Computed values

- BiSc4Te3 (R-3m): r2SCAN formation energy -1.2 eV/atom
- zinkosite (ZnSO4): r2SCAN formation energy -1.6 eV/atom; vs measured: formation enthalpy = -982.8 kJ/mol (orthorhombic, 298 K)
- Sc5Ag2Si8 (Imm2, No. 44): r2SCAN formation energy -0.4 eV/atom
- Cd2ZnS3 (Cmc21, No. 36): r2SCAN formation energy -0.9 eV/atom
- La2SiO5 (P21/c): r2SCAN formation energy -3.6 eV/atom
- RbPbI3 (Pnma, No. 62): HSE06+D3 formation energy -1.1 eV/atom
- Sr2TmBiO6 (P21/c, No. 14): r²SCANh formation energy -2.7 eV/atom
- Ni20Al3B6 (Fm-3m): r2SCAN formation energy -0.4 eV/atom